Relaxed structures from a DFT study of interstitial Ni at the P core of the perfect 60° dislocation in GaP (F-43m)

They can include metastable forms and reference structures, such as a clean host or a free molecule. Learned potentials proposed many of the starting structures, and made any amorphous part.

The defect in the dipole's cell (Ga288NiP288), relaxed in r2SCAN:
577
Lattice="18.2202 -18.9769 -0.8794 21.7806 18.9769 0.4988 0 0 15.4207" pbc="T T T"
P 23.852 -0.412 -0.222
P 22.121 -3.563 0.007
Ga 17.618 -2.765 -0.006
Ga 24.336 -2.756 0.01
P 20.067 -6.72 0.149
Ga 22.284 -5.931 0.129
P 15.467 -3.599 0.08
P 10.681 -0.723 0.114
P 19.85 -16.21 0.188
Ga 15.504 -15.417 0.243
Ga 22.14 -15.414 0.186
P 22.298 -13.039 0.217
Ga 24.57 -12.276 0.237
Ga 17.867 -12.248 0.244
P 17.906 -9.886 0.246
P 24.62 -9.878 0.216
Ga 20.122 -9.087 0.205
P 26.878 -6.648 0.193
Ga 15.632 -5.949 0.208
P 29.163 -3.292 0.178
P 15.652 -13.059 0.301
Ga 26.875 -9.073 0.256
Ga 29.13 -5.757 0.256
Ga 13.526 -9.118 0.361
P 13.468 -6.79 0.367
Ga 11.179 -2.992 0.372
P 11.327 -9.891 0.483
Ga 31.617 -2.632 0.469
Ga 9.101 -6.14 0.585
P 38.883 -0.42 0.633
P 6.877 -6.789 0.688
P 9.076 -3.855 0.703
P 32.244 -0.31 0.704
Ga 34.556 0.428 0.664
Ga 4.953 -2.756 0.831
P 35.061 2.761 0.803
Ga 33.12 6.774 0.923
P 5.405 -0.424 0.981
Ga 7.696 0.325 1.01
Ga 1.163 0.423 1.008
Ga 30.906 3.816 0.963
P 30.895 6.111 1.02
P 8.46 2.63 1.092
P 28.748 3.009 1.117
Ga 28.664 9.877 1.12
Ga 10.9 3.301 1.249
P 10.878 5.767 1.219
Ga 26.496 6.808 1.195
P 13.129 9.086 1.235
P 26.458 9.13 1.213
P 24.336 5.951 1.307
Ga 13.122 6.66 1.288
P 19.871 9.081 1.33
Ga 15.385 9.879 1.305
Ga 22.087 9.886 1.305
P 22.138 12.246 1.332
P 15.446 12.272 1.31
Ga 24.352 13.063 1.292
P 15.626 2.734 1.421
Ga 17.841 3.547 1.444
Ga 24.463 3.602 1.365
P 17.695 5.919 1.362
Ga 19.912 6.715 1.357
Ga 17.718 13.037 1.351
P 17.91 15.406 1.41
P 24.51 15.418 1.366
Ga 20.196 16.215 1.417
P 13.854 -0.494 1.533
P 22.315 2.754 1.454
Ga 16.017 0.373 1.6
P 20.531 -0.42 1.683
P 27.161 -0.336 1.703
Ga 22.697 0.408 1.665
P 18.758 -3.57 1.942
Ga 20.945 -2.768 1.906
P 25.573 -3.51 1.98
Ga 14.338 -2.804 1.987
Ga 27.826 -2.653 2.033
Ga 29.07 0.875 1.962
Ga 18.786 -15.405 2.124
Ga 21.193 -12.245 2.145
P 21.242 -9.873 2.134
Ga 23.482 -9.088 2.133
P 16.745 -6.739 2.133
P 23.447 -6.705 2.072
Ga 18.935 -5.93 2.068
Ga 25.683 -5.895 2.097
P 16.539 -16.231 2.158
P 18.952 -13.041 2.164
Ga 14.599 -12.24 2.242
P 27.996 -9.915 2.202
Ga 16.809 -9.092 2.178
P 30.263 -6.613 2.214
P 14.615 -9.901 2.272
Ga 12.371 -6.023 2.312
P 12.247 -3.702 2.31
Ni 10.607 -0.564 2.258
Ga 10.226 -9.149 2.433
Ga 32.552 -5.883 2.353
P 32.709 -3.494 2.404
P 10.199 -6.844 2.492
Ga 35.057 -2.75 2.464
Ga 5.832 -5.973 2.637
P 35.567 -0.415 2.581
Ga 37.855 0.404 2.57
P 5.908 -3.641 2.732
Ga 8.112 -2.962 2.66
Ga 31.36 0.696 2.674
Ga 34.1 3.647 2.749
P 34.175 5.974 2.829
P 8.603 -0.679 2.878
P 2.196 -0.399 2.931
P 31.898 2.967 2.86
Ga 4.492 0.408 2.964
P 5.009 2.749 2.991
Ga 7.362 3.474 3.024
Ga 29.804 6.842 2.971
P 29.773 9.149 3.027
Ga 27.649 3.767 3.065
P 7.464 5.874 3.051
P 27.608 6.077 3.106
Ga 9.749 6.628 3.123
Ga 12.006 9.927 3.143
P 12.2 2.638 3.222
P 14.312 5.908 3.237
Ga 23.228 6.739 3.238
P 16.521 9.09 3.241
P 23.181 9.092 3.225
Ga 25.374 9.91 3.157
P 25.403 12.248 3.203
P 25.572 2.807 3.299
Ga 14.425 3.523 3.31
P 21.038 5.925 3.289
Ga 16.549 6.71 3.277
Ga 18.76 9.875 3.258
P 18.821 12.244 3.275
Ga 21.061 13.045 3.271
P 21.253 15.407 3.335
Ga 23.5 16.24 3.316
Ga 12.732 0.297 3.434
P 19.004 2.752 3.395
Ga 21.189 3.564 3.368
P 17.201 -0.422 3.577
P 23.852 -0.412 3.633
Ga 19.374 0.397 3.571
Ga 25.981 0.483 3.585
Ga 17.618 -2.764 3.848
P 15.469 -3.604 3.929
P 22.121 -3.562 3.862
Ga 24.336 -2.755 3.865
P 19.852 -16.21 4.043
Ga 22.143 -15.413 4.041
P 20.067 -6.72 4.003
P 26.878 -6.648 4.048
Ga 22.283 -5.931 3.984
P 29.163 -3.292 4.032
Ga 15.504 -15.416 4.098
P 22.299 -13.039 4.071
Ga 24.572 -12.277 4.091
Ga 17.866 -12.247 4.098
P 17.906 -9.886 4.101
P 24.621 -9.879 4.071
Ga 20.121 -9.086 4.059
Ga 26.874 -9.073 4.111
Ga 15.635 -5.952 4.061
Ga 29.13 -5.756 4.111
P 15.651 -13.058 4.156
Ga 13.527 -9.121 4.213
P 13.472 -6.795 4.218
P 11.328 -9.892 4.336
Ga 11.207 -2.895 4.282
Ga 31.617 -2.632 4.324
Ga 9.107 -6.096 4.443
P 10.79 -0.607 4.361
P 6.886 -6.771 4.543
P 38.885 -0.419 4.488
Ga 34.556 0.428 4.519
P 9.099 -3.802 4.552
P 32.244 -0.31 4.559
Ga 4.981 -2.744 4.689
P 35.061 2.761 4.657
Ga 30.905 3.816 4.818
Ga 33.12 6.773 4.776
P 5.557 -0.433 4.874
Ga 7.957 0.295 4.887
Ga 1.166 0.422 4.862
P 30.895 6.111 4.875
P 8.506 2.64 4.958
P 28.747 3.009 4.971
Ga 28.67 9.891 4.976
Ga 10.92 3.335 5.098
P 10.884 5.786 5.073
Ga 13.128 6.667 5.143
Ga 26.499 6.814 5.051
P 13.132 9.091 5.092
P 26.463 9.138 5.069
Ga 24.36 13.068 5.148
Ga 24.464 3.605 5.221
P 17.698 5.923 5.218
P 24.339 5.954 5.162
Ga 19.914 6.718 5.213
P 19.874 9.084 5.186
Ga 15.387 9.882 5.161
Ga 22.09 9.889 5.161
P 22.144 12.25 5.189
P 15.448 12.274 5.165
Ga 17.719 13.038 5.207
P 24.531 15.424 5.225
P 15.634 2.736 5.276
P 22.316 2.756 5.31
Ga 17.845 3.553 5.301
P 17.912 15.407 5.266
Ga 20.198 16.215 5.273
P 13.932 -0.503 5.414
P 20.531 -0.418 5.54
Ga 16.066 0.383 5.482
Ga 22.698 0.409 5.521
P 27.16 -0.336 5.558
P 18.759 -3.57 5.796
P 25.573 -3.51 5.835
Ga 14.358 -2.823 5.849
Ga 20.946 -2.766 5.761
Ga 29.069 0.875 5.815
P 23.447 -6.705 5.927
Ga 18.936 -5.93 5.923
Ga 27.826 -2.653 5.888
P 16.539 -16.231 6.012
Ga 18.786 -15.404 5.977
P 18.952 -13.04 6.018
Ga 21.193 -12.244 5.998
P 21.242 -9.872 5.989
Ga 16.809 -9.091 6.033
Ga 23.482 -9.088 5.988
P 16.746 -6.739 5.989
Ga 25.683 -5.895 5.952
Ga 14.599 -12.239 6.097
P 14.615 -9.901 6.127
P 27.995 -9.913 6.058
P 30.263 -6.612 6.069
Ga 12.382 -6.048 6.17
Ga 32.552 -5.882 6.208
P 12.274 -3.738 6.165
Ga 10.225 -9.149 6.283
P 10.2 -6.844 6.34
P 32.708 -3.494 6.259
Ga 35.056 -2.75 6.319
P 35.566 -0.414 6.435
Ga 37.854 0.405 6.423
Ga 5.842 -5.965 6.496
Ga 8.137 -2.969 6.53
Ga 31.358 0.696 6.528
P 5.925 -3.629 6.595
Ga 34.1 3.648 6.604
P 31.898 2.967 6.715
P 34.174 5.975 6.683
P 2.211 -0.399 6.777
Ga 4.514 0.405 6.791
P 5.015 2.748 6.842
Ga 29.804 6.842 6.825
P 8.754 -0.704 6.883
Ga 7.367 3.472 6.878
Ga 27.65 3.767 6.92
P 7.466 5.873 6.904
P 29.773 9.149 6.881
P 27.609 6.077 6.962
Ga 9.749 6.631 6.979
Ga 12.006 9.928 6.999
Ga 25.378 9.915 7.012
P 12.175 2.617 7.062
P 14.304 5.89 7.092
P 21.04 5.927 7.145
Ga 16.542 6.7 7.132
Ga 23.23 6.742 7.094
P 16.518 9.083 7.096
P 23.185 9.096 7.08
Ga 18.758 9.871 7.114
P 18.821 12.242 7.131
P 25.411 12.255 7.06
Ga 21.062 13.045 7.126
Ga 12.617 0.247 7.189
P 25.572 2.808 7.154
Ga 14.413 3.498 7.162
Ga 21.192 3.566 7.224
P 21.257 15.407 7.189
Ga 23.506 16.241 7.167
P 19.007 2.753 7.252
Ga 19.387 0.4 7.439
Ga 25.982 0.483 7.44
P 17.221 -0.424 7.451
P 23.852 -0.411 7.489
P 22.122 -3.561 7.717
Ga 17.628 -2.768 7.708
Ga 24.337 -2.754 7.72
Ga 22.284 -5.93 7.839
P 15.48 -3.607 7.794
P 19.853 -16.209 7.895
Ga 22.143 -15.413 7.891
P 22.298 -13.038 7.924
Ga 24.571 -12.277 7.944
P 24.62 -9.879 7.925
Ga 20.121 -9.086 7.914
P 20.067 -6.719 7.858
P 26.877 -6.647 7.904
Ga 15.639 -5.955 7.92
P 29.162 -3.292 7.887
Ga 15.503 -15.416 7.951
P 15.651 -13.058 8.01
Ga 17.866 -12.246 7.952
P 17.906 -9.885 7.956
Ga 26.874 -9.072 7.966
Ga 29.129 -5.756 7.967
P 10.661 -0.672 7.987
Ga 13.529 -9.126 8.073
P 13.477 -6.802 8.08
Ga 11.19 -2.941 8.098
P 11.328 -9.891 8.189
Ga 31.616 -2.632 8.179
Ga 9.106 -6.13 8.298
P 38.888 -0.418 8.338
P 6.882 -6.782 8.4
P 9.094 -3.843 8.417
P 32.241 -0.31 8.413
Ga 34.552 0.429 8.371
Ga 4.978 -2.748 8.548
P 35.06 2.761 8.511
Ga 33.12 6.774 8.631
P 5.515 -0.427 8.738
Ga 1.172 0.423 8.707
Ga 30.906 3.816 8.673
P 30.895 6.111 8.729
Ga 7.861 0.308 8.777
P 8.488 2.636 8.82
P 28.748 3.008 8.826
Ga 28.667 9.883 8.831
P 10.879 5.777 8.927
Ga 26.498 6.811 8.906
P 13.131 9.087 8.946
P 26.461 9.134 8.924
Ga 10.91 3.321 8.95
P 24.338 5.953 9.017
Ga 13.124 6.66 8.996
P 19.872 9.082 9.041
Ga 15.386 9.879 9.015
Ga 22.089 9.888 9.015
P 22.143 12.249 9.044
P 15.447 12.272 9.02
Ga 24.36 13.068 9.004
P 15.624 2.729 9.13
Ga 24.464 3.604 9.076
P 17.694 5.917 9.073
Ga 19.911 6.715 9.068
Ga 17.718 13.037 9.061
P 17.911 15.406 9.12
P 24.529 15.424 9.081
Ga 20.198 16.216 9.125
P 13.866 -0.512 9.223
P 22.317 2.755 9.166
Ga 17.838 3.546 9.154
Ga 16.015 0.371 9.317
P 20.539 -0.419 9.402
P 27.161 -0.336 9.414
Ga 22.703 0.409 9.38
Ga 20.95 -2.768 9.619
P 18.765 -3.572 9.656
P 25.573 -3.51 9.691
Ga 14.347 -2.811 9.698
Ga 27.826 -2.653 9.744
Ga 29.07 0.875 9.673
Ga 18.784 -15.402 9.829
P 21.242 -9.87 9.843
Ga 23.481 -9.086 9.841
P 16.749 -6.742 9.847
P 23.447 -6.704 9.782
Ga 18.939 -5.932 9.78
Ga 25.683 -5.895 9.808
P 16.538 -16.231 9.865
P 18.951 -13.038 9.872
Ga 21.191 -12.242 9.851
P 27.995 -9.915 9.912
Ga 16.811 -9.094 9.89
P 30.262 -6.614 9.924
Ga 14.601 -12.245 9.953
P 14.618 -9.908 9.983
Ga 12.373 -6.035 10.018
P 12.257 -3.717 10.008
Ga 10.228 -9.156 10.141
Ga 32.551 -5.883 10.062
P 32.707 -3.495 10.113
P 10.201 -6.852 10.2
Ga 35.054 -2.75 10.172
P 35.562 -0.415 10.286
Ga 37.848 0.406 10.27
Ga 5.841 -5.967 10.351
Ga 8.14 -2.972 10.385
Ga 31.36 0.696 10.385
P 5.927 -3.629 10.451
Ga 34.101 3.646 10.458
P 34.175 5.974 10.537
P 2.192 -0.397 10.633
P 31.898 2.967 10.57
P 8.757 -0.706 10.724
Ga 4.484 0.415 10.655
P 5.006 2.753 10.7
Ga 7.358 3.48 10.739
Ga 29.804 6.839 10.681
P 29.773 9.146 10.737
Ga 27.65 3.766 10.776
P 7.462 5.877 10.76
P 27.609 6.075 10.817
Ga 9.748 6.628 10.833
P 12.17 2.611 10.916
P 14.302 5.888 10.947
Ga 23.228 6.741 10.949
P 23.183 9.094 10.936
Ga 12.005 9.926 10.854
Ga 25.377 9.914 10.867
P 25.41 12.254 10.915
Ga 12.617 0.24 11.038
P 25.573 2.807 11.009
Ga 14.407 3.497 11.017
P 21.038 5.925 10.999
Ga 16.54 6.698 10.987
P 16.516 9.081 10.951
Ga 18.756 9.87 10.968
P 18.819 12.24 10.985
Ga 21.06 13.043 10.98
P 21.252 15.406 11.043
Ga 23.499 16.24 11.021
P 19.002 2.751 11.106
Ga 21.188 3.564 11.078
P 17.199 -0.426 11.287
P 23.855 -0.412 11.346
Ga 19.371 0.397 11.285
Ga 25.984 0.483 11.297
P 15.471 -3.605 11.643
P 22.123 -3.563 11.575
Ga 17.621 -2.767 11.559
Ga 24.338 -2.755 11.577
P 19.846 -16.207 11.748
Ga 22.134 -15.404 11.746
P 20.068 -6.721 11.716
Ga 22.285 -5.932 11.696
P 29.163 -3.292 11.743
Ga 15.505 -15.418 11.808
P 22.295 -13.032 11.779
Ga 24.567 -12.27 11.798
Ga 17.867 -12.248 11.809
P 17.906 -9.887 11.813
P 24.619 -9.874 11.779
Ga 20.122 -9.088 11.771
Ga 26.875 -9.073 11.822
P 26.878 -6.648 11.759
Ga 15.637 -5.953 11.773
Ga 29.13 -5.756 11.822
P 10.659 -0.662 11.843
P 15.652 -13.06 11.868
Ga 13.529 -9.128 11.922
P 13.475 -6.803 11.923
P 11.329 -9.897 12.045
Ga 11.182 -2.934 11.954
Ga 31.617 -2.632 12.035
Ga 9.104 -6.132 12.154
P 38.869 -0.419 12.189
Ga 34.557 0.428 12.228
P 6.881 -6.784 12.255
P 9.09 -3.843 12.275
P 32.244 -0.31 12.269
Ga 4.969 -2.749 12.4
P 35.061 2.762 12.367
Ga 30.906 3.814 12.528
Ga 33.121 6.769 12.486
P 5.493 -0.427 12.587
Ga 7.841 0.302 12.609
Ga 1.141 0.427 12.554
P 30.895 6.109 12.585
P 8.479 2.633 12.673
P 28.748 3.007 12.682
Ga 28.666 9.88 12.686
Ga 10.901 3.319 12.8
P 10.877 5.775 12.782
Ga 26.497 6.809 12.761
P 13.129 9.085 12.801
P 26.46 9.132 12.779
Ga 24.463 3.603 12.931
P 17.693 5.917 12.928
P 24.337 5.952 12.872
Ga 13.123 6.659 12.851
Ga 19.91 6.714 12.922
P 19.871 9.081 12.896
Ga 15.385 9.877 12.87
Ga 22.087 9.886 12.87
P 22.14 12.247 12.898
P 15.445 12.271 12.875
Ga 17.716 13.036 12.915
Ga 24.357 13.066 12.858
P 24.522 15.421 12.934
P 15.622 2.729 12.985
P 22.315 2.754 13.02
Ga 17.837 3.545 13.009
P 17.907 15.405 12.974
Ga 20.191 16.214 12.978
P 13.869 -0.51 13.076
Ga 16.019 0.371 13.166
Ga 22.697 0.408 13.232
P 20.53 -0.42 13.25
P 27.162 -0.337 13.27
P 18.758 -3.571 13.509
P 25.574 -3.511 13.547
Ga 20.945 -2.768 13.472
Ga 29.072 0.874 13.528
P 23.447 -6.705 13.639
Ga 18.935 -5.931 13.635
Ga 14.348 -2.811 13.552
Ga 27.827 -2.654 13.599
P 16.539 -16.232 13.723
Ga 18.786 -15.406 13.688
P 18.952 -13.041 13.729
Ga 21.193 -12.244 13.711
P 21.243 -9.872 13.701
Ga 16.809 -9.091 13.746
Ga 23.482 -9.088 13.699
P 16.745 -6.738 13.702
Ga 25.683 -5.895 13.663
Ga 14.599 -12.239 13.809
P 14.614 -9.9 13.84
P 27.995 -9.917 13.768
P 30.263 -6.614 13.779
P 12.266 -3.738 13.846
Ga 12.377 -6.053 13.864
Ga 32.551 -5.883 13.918
Ga 10.227 -9.161 13.995
P 32.708 -3.495 13.969
Ga 35.056 -2.75 14.029
P 10.201 -6.858 14.053
P 35.566 -0.415 14.145
Ga 37.854 0.404 14.134
Ga 5.837 -5.972 14.205
Ga 8.124 -2.978 14.239
Ga 31.361 0.696 14.24
P 5.913 -3.635 14.303
Ga 34.101 3.647 14.315
P 31.899 2.967 14.426
P 34.175 5.975 14.395
P 2.155 -0.397 14.474
Ga 4.425 0.425 14.481
P 4.996 2.755 14.548
Ga 29.803 6.837 14.535
P 8.688 -0.697 14.573
Ga 7.351 3.49 14.589
Ga 27.649 3.764 14.63
P 7.459 5.884 14.611
P 29.772 9.144 14.591
P 27.608 6.074 14.672
Ga 9.747 6.625 14.691
Ga 12.005 9.926 14.709
Ga 25.375 9.912 14.722
P 12.171 2.629 14.774
P 14.303 5.893 14.803
Ga 16.542 6.7 14.843
Ga 23.228 6.74 14.803
P 16.516 9.082 14.806
P 23.182 9.093 14.79
Ga 18.756 9.87 14.824
P 18.817 12.24 14.84
P 25.406 12.251 14.77
Ga 21.057 13.042 14.835
Ga 12.659 0.286 14.897
P 25.571 2.806 14.864
Ga 14.415 3.504 14.875
Ga 21.189 3.563 14.933
P 21.038 5.924 14.854
P 21.245 15.405 14.896
Ga 23.489 16.237 14.873
P 19.003 2.752 14.96
P 17.198 -0.423 15.14
Ga 19.371 0.398 15.139
Ga 25.981 0.482 15.151
